When the (100) facet of PtNiAl2 (I4/mmm) (thickness t = 8.3 Å) is calculated with r2SCAN, the density of states within about 0.2 eV of the Fermi level is 0.338 states/eV per atom.
When WMoC2 (P-3m1) is calculated with PBE, the density of states within about 0.2 eV of the Fermi level is 0.345 states/eV per atom and the mean Fermi velocity is 3.771 10⁵ m/s.
When the (111) facet of antifluorite Ir2P (thickness t = 16.1 Å) is calculated with WC (remark: doubtful: the k-mesh, or the interpolation on it, may be too coarse), the density of states within about 0.2 eV of the Fermi level is 0.325 states/eV per atom.
When a (001) film of Cr (about 10 Å thick, with Co for the outermost Cr) is calculated with LDA, the density of states within about 0.2 eV of the Fermi level is 1.148 states/eV per atom, the spin polarisation near the Fermi level is -1.36 % and the largest spin moment on one atom is 0.930 μB.
We ran LDA on a (110) film of Ni2ZnGa (about 8 Å thick) and found that its density of states within about 0.2 eV of the Fermi level is 0.505 states/eV per atom.
When the (110) facet of Fe2PtNi (Pmmm) (thickness t = 6.3 Å) is calculated with PBEsol, the density of states within about 0.2 eV of the Fermi level is 0.861 states/eV per atom, the spin polarisation near the Fermi level is -66.97 % and the largest spin moment on one atom is 2.854 μB.
We ran WC on the (110) facet of beta-Sn (I41/amd) (thickness t = 10.5 Å) (remark: doubtful) and found that its density of states within about 0.2 eV of the Fermi level is 0.641 states/eV per atom.
We ran PBEsol on the (110) facet of MgLiSn (F-43m) (thickness t = 9.0 Å) and found that its density of states within about 0.2 eV of the Fermi level is 0.580 states/eV per atom.
When a (100) thin film of TaW (thickness t ≈ 8 Å) is calculated with PBEsol, the density of states within about 0.2 eV of the Fermi level is 1.030 states/eV per atom.
When the (11-20) facet of WSiC2 (R3m) (thickness t = 4.7 Å) is calculated with PBEsol, the density of states within about 0.2 eV of the Fermi level is 0.449 states/eV per atom.
We ran PBEsol on the (001) facet of bcc Fe (Im-3m) (thickness t = 7.1 Å) and found that its density of states within about 0.2 eV of the Fermi level is 1.096 states/eV per atom, its spin polarisation near the Fermi level is -47.35 % and its largest spin moment on one atom is 2.953 μB.
We ran PBE+D3(BJ) on the (100) surface of Ag3Sb (Pmmn) (7.2 Å film) and found that its density of states within about 0.2 eV of the Fermi level is 0.358 states/eV per atom.
When the (010) facet of IrRhPd2 (C2/m) (thickness t = 5.4 Å) is calculated with PBEsol, the density of states within about 0.2 eV of the Fermi level is 1.755 states/eV per atom.
We ran PBEsol on ordered Sn0.5Ge0.5 (Pmna) and found that its density of states within about 0.2 eV of the Fermi level is 0.102 states/eV per atom.
We ran r2SCAN on a (110) thin film of FeCo (approximately 10 Å thick, with Ru on the outermost Co sites) and found that its density of states within about 0.2 eV of the Fermi level is 0.605 states/eV per atom, its spin polarisation near the Fermi level is -0.88 % and its largest spin moment on one atom is 3.061 μB.
We ran rev-vdW-DF2 on a sheet of Zn3SiSe (P3m1) (2 layers) and found that its density of states within about 0.2 eV of the Fermi level is 0.214 states/eV per atom.